{"formula": "alpha-quartz SiO₂(0001) carrying 9.7 geminal silanols per square nanometre", "case": "band of the Si-O stretch of OH bonded to Si (mixed with the bend of OH bonded to Si; motion of the slab's own bonds; the lower in wavenumber of 2 such; one mode per cell) at the reacting site after the step O-H* + HfCl4 → O-HfCl3* + HCl, slab model with a cell area of 1.4 nm²", "xc": "r2SCAN+rVV10", "remark": "not checked against measurements; the product may have lower forms; less sure, as it couples to atoms that were held", "surface-normal component of the infrared intensity per cell [km/mol]": 25}